DFT results

With DFT-r2SCAN, we obtain for barberiite (NH4BF4) a formation energy of -1.88 eV per atom.
Calculations on Ca1 S2 Sn1 (space group P4/nmm) with r²SCAN+rVV10 yield a volume of 23.7 Å³ per atom.
With DFT-r2SCAN, we obtain for N3 W1 Y1 (space group R3c) a formation energy of -1.18 eV per atom.
Calculations on Cl1 Cu1 (space group I4_1/amd) (temperature: 600, doping: 21) with scattering in proportion to the density of states in r²SCAN with spin-orbit coupling yield a Seebeck coefficient with 10²¹ holes per cm³ at 600 K, with scattering in proportion to the density of states of 221 μV/K.
With DFT-r2SCAN, we obtain for Cs1 K1 O3 Sn2 (space group Cm) an electronic permittivity of 4.39, a lowest optical vibration at Γ of 44 cm⁻¹ and a highest vibration at Γ, with the longitudinal shift of 688 cm⁻¹.
Calculations on Co1 H6 Na3 (space group R-3) with DFT-r2SCAN yield a highest vibration at Γ, without the longitudinal shift of 1972 cm⁻¹, a frequency of the strongest infrared line of 1757 cm⁻¹, a share of the strongest infrared line in the strength of all of 60 %, a strength of the strongest infrared line of 4788 km/mol per formula unit and a strength per volume of all the infrared lines of 81.82 km/mol per Å³.
With DFT-HSE06, we obtain for Br4 Sb2 Zn5 (space group P31m) a computed least direct gap of 1.93 eV.
With DFT-r2SCAN, we obtain for Cd1 O6 Si2 Sr1 (space group C2/c) a density-of-states mass of the electrons of 0.43 mₑ, an electron mass in the lightest direction of 0.41 mₑ, an electron mass in the heaviest direction of 0.46 mₑ, an electrons' distance to the next band at their edge of 2.71 eV, a density-of-states mass of the holes of 4.64 mₑ and a hole mass in the lightest direction of 1.90 mₑ.
Calculations on F4 Li4 Mn1 O1 (space group I4/mmm) with DFT-r2SCAN yield a largest atomic moment of 4.05 μB, a magnetisation of 0.00 T and a lead of parallel spins over the best other order of -95 meV per magnetic atom.
With DFT-PBEsol, we obtain for ScZrTe2 (space group P-6m2) (remark: the magnetic order is undecided) a largest atomic moment of 0.18 μB, a magnetisation of 0.05 T, a size of the spin polarisation at Fermi level of 27 % and a lead of parallel spins over the best other order of 2 meV per magnetic atom.
Calculations on Pr4O5Se (space group Cm) with DFT-r2SCAN yield an electronic permittivity of 4.76, a lowest optical vibration at Γ of 59 cm⁻¹, a highest vibration at Γ, with the longitudinal shift of 545 cm⁻¹ and a mean frequency of the polar vibrations of 89 cm⁻¹.
With r²SCAN+rVV10, we obtain for Ag4I3Br (space group Pm-3m) a net magnetic moment of 0.00 μB per atom.
Calculations on Bi1 Ge1 O6 V1 (space group P312) with r²SCAN+rVV10 yield a volume of 11.8 Å³ per atom.
With BEEF-vdW, we obtain for Co1 P1 Re1 (space group Pnma) a net magnetic moment of 0.00 μB per atom.
With DFT-r2SCAN, we obtain for La1 O4 Rb1 Ti1 (space group P4/nmm) a volume of 14.8 Å³ per atom.
Calculations on anhydrite-type NaClO4 with DFT-r2SCAN yield a static dielectric constant of 4.9. When it is measured, the static permittivity is 5.76 (298 K, at 1 kHz).